Compound, Space group, Case, experiment, Functional, Onset of strong absorption (10 per μm) [eV], Reflectance at 589 nm [%], Refractive index at 589 nm, Extinction coefficient at 589 nm, Refractive index at 193 nm, Extinction coefficient at 193 nm
orthorhombic perovskite YScO₃, -, -, -, DD-PBE0, 6.962, 10.87, 1.984, 0.000, 2.490, 0.000
CClN, I4mm, under an applied pressure of 2 GPa, -, rev-vdW-DF2, 6.068, 8.432, 1.818, 0.000, 3.325, 1.569
Y₃GaO₆, Cmc2₁, under an applied pressure of 2.5 GPa, -, HSE, 6.357, 9.855, 1.915, 0.000, 2.395, 0.168
Cd5MgSSe5, P3m1, -, -, GGA-PBEsol, 2.551, 23.10, 2.801, 0.351, 1.977, 2.072
SnTe, P6₃/mmc, wurtzite starting geometry, "SnTe (Fm-3m): refractive index 6.5 (at 1000 nm, 298 K)", r²SCAN, 0.890, 46.03, 3.307, 2.441, 0.989, 1.511
Sr₂OTe, P4/nmm, under an applied pressure of 8 GPa, -, evGW0@r²SCAN, 4.257, 14.75, 2.247, 0.000, 2.472, 1.264
Ca₅BiPO₂, Cm, -, -, GGA-PBEsol, 1.984, 37.10, 3.911, 0.869, 1.313, 1.585
As4GeS8, F-43m, at 1.5 GPa, -, GGA-PBEsol, 1.589, 39.39, 4.272, 0.631, 1.313, 2.209
Ag₂HgSiS₄, Pmn2₁, -, -, MGGAC, 2.988, 19.96, 2.611, 0.098, 2.321, 1.447
BiInO₃, Pna2₁, "biaxial ε_∥ = +0.75%, (100) plane", -, r²SCAN, 3.607, 17.77, 2.457, 0.000, 2.007, 1.493
ScGeIO₆, P312, in the ScPbIO₆ lattice, -, HSE, 3.909, 12.97, 2.126, 0.000, 2.170, 1.014
Ta₂O₅, C2/m, shear strain of +1.5% between the [001] and [010] directions, "unstrained Ta2O5 (phase not stated): refractive index 2.24 (single crystal, at 514.5 nm)", HSE, 5.219, 8.610, 1.831, 0.000, 2.080, 0.581